{"compound": "interface between RuB₂ and ZnS(001)", "method": "DFT-r2SCAN", "interface energy [J/m²]": 1.86}
{"compound": "interface of InSb with HgMgTe (6.25% Hg) on a (110) InSb substrate", "method": "HSE06 + SOC", "hole barrier from the first layer into the second [eV]": 1.355, "theoretical first layer's gap [eV]": 0.077, "theoretical second layer's gap [eV]": 2.652}
{"compound": "I4/mmm TiAl3(001) on P63/mmc PtSb(10-10)", "method": "r²SCAN+rVV10", "work of separation [J/m²]": 2.59, "shortest distance across [Å]": 2.45, "contact potential [eV]": -0.36}
{"compound": "1L HfS₂ supported on PdBi₂", "method": "r²SCAN+rVV10 with HSE06 band edges", "remark": "this method failed a lab check: a barrier's change between two contacts, against spectra", "electron barrier [eV]": 0.239, "hole barrier [eV]": 1.814}
{"compound": "NbFeSb(110) (F4̄3m)/LaYO₃(100) (Pnma) stack", "method": "r²SCAN+rVV10", "work of separation [J/m²]": 2.10, "shortest distance across [Å]": 1.99, "interface dipole [eV]": 1.48}
{"compound": "C in place of Ge or Si at the interface of Si on Si0.75Ge0.25(001)", "system": "1.66×10¹⁴ per cm²", "method": "DFT-r2SCAN", "remark": "the alloy is an ordered stand-in", "segregation energy (from the interior of Si0.75Ge0.25) [eV]": -0.09, "segregation energy (from the interior of Si) [eV]": -0.04, "partition energy (inside Si less inside Si0.75Ge0.25) [eV]": -0.05, "shift of the band offsets (Si less Si0.75Ge0.25) [eV]": 0.01}
{"compound": "1L arsenene supported on HfN(100)", "method": "r²SCAN+rVV10", "remark": "the sheet didn't stay whole", "unrelaxed work of separation [J/m²]": 1.838, "spacing [Å]": 2.826, "work function of the contact [eV]": 2.302, "change of vacuum level on adding the sheet [eV]": 1.619}
{"compound": "ScAl₃(110) (Pm3̄m)/CuRhO₂(011̄2) (R3̄m) stack", "method": "r²SCAN+rVV10", "remark": "this method failed a lab check: work of separation", "work of separation [J/m²]": 3.12}
{"compound": "NaInSe₂(011̄2) (R3̄m)/Sb₂TeSe₂(0001) (R3m) stack", "method": "r²SCAN+rVV10", "work of separation [J/m²]": 0.21, "shortest distance across [Å]": 3.55}
{"compound": "Ia-3 Pr2O3(110) on Fm-3m Mg2Ge(110)", "method": "r²SCAN+rVV10", "work of separation [J/m²]": 1.41, "shortest distance across [Å]": 1.89, "interface dipole [eV]": -2.28}
{"compound": "BN(0001) (P6₃/mmc)/NaMgAs(001) (P4/nmm) stack", "method": "r²SCAN+rVV10", "work of separation [J/m²]": 0.28, "shortest distance across [Å]": 2.82, "interface dipole [eV]": -0.25}
{"compound": "1L Bi₂Se₃ supported on Cu(111)", "method": "r²SCAN+rVV10", "unrelaxed work of separation [J/m²]": 1.063, "spacing [Å]": 2.239, "work function of the contact [eV]": 4.970, "change of vacuum level on adding the sheet [eV]": -0.338}
{"compound": "Co₂FeGa(110) (Fm3̄m)/BP(110) (F4̄3m) stack", "method": "r²SCAN+rVV10", "shortest distance across [Å]": 2.08, "interface dipole [eV]": -0.64}
{"compound": "R3m BaTiO3(11-20) on P41212 MgAs4(100)", "method": "r²SCAN+rVV10", "work of separation [J/m²]": 0.83, "shortest distance across [Å]": 1.86}
{"compound": "In0.125Al0.125Ga0.75As/GaAs on GaAs(001)", "method": "HSE06 + SOC", "electron barrier from the first layer into the second [eV]": 0.034, "hole barrier from the first layer into the second [eV]": -0.009, "theoretical first layer's gap [eV]": 1.280, "theoretical second layer's gap [eV]": 1.304}
{"compound": "B₀.₉Si₀.₁O₁.₅₅ on a Ge₇Sn substrate", "method": "r²SCAN with hybrid band edges", "remark": "a learned potential made the glass; this method failed its lab check", "electron barrier [eV]": 4.95, "hole barrier [eV]": 5.682}